Ti₆Ga₂O [P3̄m1, no. 164]
functional: HISS
remark: doubtful: the cell is unstable against strain in DFT
shear modulus (Hill average): 88.97 GPa
Young's modulus (Hill average): 224.5 GPa
elastic constant C11: 275.2 GPa
elastic constant C12: 124.4 GPa
elastic constant C13: 77.70 GPa
elastic constant C33: 302.9 GPa

Ti₃VGa₂N₂ [P3m1, no. 156]
functional: MACE-MPA-0 (machine-learned potential)
shear modulus (Hill average): 88.28 GPa
Young's modulus (Hill average): 220.8 GPa
elastic constant C11: 255.6 GPa
elastic constant C12: 72.51 GPa
elastic constant C13: 101.1 GPa
elastic constant C33: 270.5 GPa

NaTlSeTe [I212121]
functional: SevenNet-0 (machine-learned potential)
remark: doubtful: it relaxed to a cell whose proportions differ from the given one's by over 8%
shear modulus (Hill average): 6.65 GPa
Young's modulus (Hill average): 17.83 GPa
Poisson's ratio (Hill average): 0.340
longitudinal speed of sound in a polycrystal: 2.401 km/s
transverse speed of sound in a polycrystal: 1.183 km/s
elastic Debye temperature: 117.7 K

Ta₂NbB₆ [P6/mmm, no. 191]
functional: SevenNet-0 (machine-learned potential)
shear modulus (Hill average): 94.32 GPa
Young's modulus (Hill average): 256.0 GPa
elastic constant C11: 479.9 GPa
elastic constant C12: 261.9 GPa
elastic constant C13: 198.9 GPa
elastic constant C33: 426.9 GPa

InAl₄AsSb₄ [R3m, no. 160]
functional: PET-OMat-S (machine-learned potential)
shear modulus (Hill average): 26.26 GPa
Young's modulus (Hill average): 66.63 GPa
elastic constant C11: 85.92 GPa
elastic constant C12: 29.95 GPa
elastic constant C13: 25.90 GPa
elastic constant C33: 96.91 GPa

ordered Ge₀.₅Sn₀.₅S [C2/m, no. 12]
functional: GGA-PBEsol
shear modulus (Hill average): 35.69 GPa
Young's modulus (Hill average): 89.06 GPa
Poisson's ratio (Hill average): 0.248
longitudinal speed of sound in a polycrystal: 4.639 km/s
transverse speed of sound in a polycrystal: 2.686 km/s
elastic Debye temperature: 319.5 K

KNaSe [P4/nmm]
functional: GAM
shear modulus (Hill average): 10.79 GPa
Young's modulus (Hill average): 27.12 GPa
elastic constant C11: 36.53 GPa
elastic constant C12: 4.22 GPa
elastic constant C13: 13.50 GPa

MoTaCN [P31m]
functional: PET-OMat-S (machine-learned potential)
shear modulus (Hill average): 149.8 GPa
Young's modulus (Hill average): 384.6 GPa
elastic constant C11: 466.1 GPa
elastic constant C12: 237.2 GPa
elastic constant C13: 159.6 GPa
elastic constant C33: 628.7 GPa

Ti4PtAg [P4/mmm]
functional: MACE-MPA-0 (machine-learned potential)
shear modulus (Hill average): 51.93 GPa
Young's modulus (Hill average): 138.6 GPa
elastic constant C11: 194.1 GPa
elastic constant C12: 106.7 GPa
elastic constant C13: 125.7 GPa
elastic constant C33: 155.5 GPa

Rb₂PdCl₂FBr [Amm2, no. 38]
functional: PET-MAD-S 1.6+D3(BJ) (machine-learned potential)
shear modulus (Hill average): 9.24 GPa
Young's modulus (Hill average): 23.11 GPa
highest zone-centre vibration of the computed cell: 406.9 cm⁻¹
Poisson's ratio (Hill average): 0.251
longitudinal speed of sound in a polycrystal: 2.740 km/s
transverse speed of sound in a polycrystal: 1.579 km/s

Mg₆ZnSe₃Te₄ [R3m, no. 160]
functional: GGA-PBEsol
shear modulus (Hill average): 13.92 GPa
Young's modulus (Hill average): 37.59 GPa
elastic constant C11: 64.93 GPa
elastic constant C12: 31.79 GPa
elastic constant C13: 28.12 GPa

AlSnTe₃ [P3̄1m, no. 162]
functional: rVV10
shear modulus (Hill average): 8.00 GPa
Young's modulus (Hill average): 21.87 GPa
elastic constant C11: 72.43 GPa
elastic constant C12: 28.12 GPa
elastic constant C13: 10.23 GPa

CdHgSeTe [Pm]
functional: MACE-MPA-0 (machine-learned potential)
shear modulus (Hill average): 13.29 GPa
Young's modulus (Hill average): 35.48 GPa
Poisson's ratio (Hill average): 0.335
longitudinal speed of sound in a polycrystal: 2.895 km/s
transverse speed of sound in a polycrystal: 1.441 km/s
elastic Debye temperature: 149.0 K

In3P2As [P63mc]
functional: PET-MAD-S 1.6+D3(BJ) (machine-learned potential)
shear modulus (Hill average): 28.12 GPa
Young's modulus (Hill average): 73.61 GPa
elastic constant C11: 104.1 GPa
elastic constant C12: 49.72 GPa
elastic constant C13: 36.03 GPa
elastic constant C33: 126.2 GPa

Sn₃S₂Se₄ [Cm, no. 8]
functional: PET-OMat-S+D3(BJ) (machine-learned potential)
shear modulus (Hill average): 18.39 GPa
Young's modulus (Hill average): 46.81 GPa
Poisson's ratio (Hill average): 0.273

MgSe2 [Pnnm]
functional: PET-OMAD-S (machine-learned potential)
shear modulus (Hill average): 20.17 GPa
Young's modulus (Hill average): 53.46 GPa
Poisson's ratio (Hill average): 0.325
longitudinal speed of sound in a polycrystal: 4.186 km/s
transverse speed of sound in a polycrystal: 2.130 km/s
elastic Debye temperature: 251.0 K

Be₂GeTiP₄ [I4̄, no. 82]
functional: GGA-PBEsol
shear modulus (Hill average): 25.35 GPa
Young's modulus (Hill average): 69.21 GPa
elastic constant C11: 111.7 GPa
elastic constant C12: 71.16 GPa
elastic constant C13: 70.54 GPa

LaSc₂In₃N₆ [P3m1, no. 156]
functional: GGA-PBEsol
shear modulus (Hill average): 88.77 GPa
Young's modulus (Hill average): 227.6 GPa
elastic constant C11: 305.5 GPa
elastic constant C12: 112.9 GPa
elastic constant C13: 99.62 GPa

InSbTeO₆ [P312, no. 149]
functional: GGA-PBEsol
shear modulus (Hill average): 23.67 GPa
Young's modulus (Hill average): 62.27 GPa
elastic constant C11: 173.1 GPa
elastic constant C12: 92.49 GPa
elastic constant C13: 29.28 GPa
elastic constant C33: 36.78 GPa

PdGaO₂ [P6₃/mmc, no. 194]
functional: SevenNet-l3i5 (machine-learned potential)
shear modulus (Hill average): 54.82 GPa
Young's modulus (Hill average): 147.3 GPa
elastic constant C11: 211.6 GPa
elastic constant C12: 93.39 GPa
elastic constant C13: 112.3 GPa
elastic constant C33: 438.4 GPa

Ra3BaO4 [Cmmm]
functional: optPBE-vdW
shear modulus (Hill average): 32.90 GPa
Young's modulus (Hill average): 84.45 GPa
Poisson's ratio (Hill average): 0.283
longitudinal speed of sound in a polycrystal: 3.735 km/s
transverse speed of sound in a polycrystal: 2.053 km/s

TaMoCo₆ [P4/mmm, no. 123]
functional: MACE-MPA-0 (machine-learned potential)
shear modulus (Hill average): 121.6 GPa
Young's modulus (Hill average): 309.8 GPa
elastic constant C11: 352.8 GPa
elastic constant C12: 173.8 GPa
elastic constant C13: 165.2 GPa
elastic constant C33: 342.1 GPa

K₃H₂Br [P3̄m1, no. 164]
functional: GGA-PBEsol
shear modulus (Hill average): 9.01 GPa
Young's modulus (Hill average): 22.24 GPa
elastic constant C11: 24.30 GPa
elastic constant C12: 8.71 GPa
elastic constant C13: 8.80 GPa

HgAg₂SiS₄ [I4̄2m, no. 121]
functional: PET-OMAD-S (machine-learned potential)
shear modulus (Hill average): 18.82 GPa
Young's modulus (Hill average): 51.51 GPa
elastic constant C11: 80.71 GPa
elastic constant C12: 56.03 GPa
elastic constant C13: 57.79 GPa
elastic constant C33: 83.26 GPa